First-principles data

formula  space group  theory  result
Mo3 Sc1  Immm  DFT (r2SCAN)  mean Bader basin volume V_Bader of Sc 10.2 Å³; mean Bader basin volume V_Bader of Mo 18.8 Å³
Bi2 Cu1 O7 S1  C2/c  r²SCAN+U  Vzz(Cu) -17.1 ×10²¹ V/m²; (Vxx − Vyy)/Vzz at the Cu site 0.22; magnitude of e²qQ/h at the Cu site 90.9 MHz; max. NQR freq. (Cu) 45.8 MHz; Vzz(S) -0.97 ×10²¹ V/m²; (Vxx − Vyy)/Vzz at the S site 0.93